crystal  space group  method  remark  ΔEf [eV/atom]
tetragonal Mg4AgCu  I422  TM  -  -0.1
tetragonal Ti2Cu4Ni2B  I4/mmm  SevenNet-l3i5 (machine-learned potential)  -  -0.1
rhombohedral SnZrCl6  R-3  DFT-LDA  doubtful: it includes the strain energy of another functional's geometry  -1.7
tetragonal NaAlSiSe4  I-4  r2SCAN+D3(BJ)+SOC  -  -0.9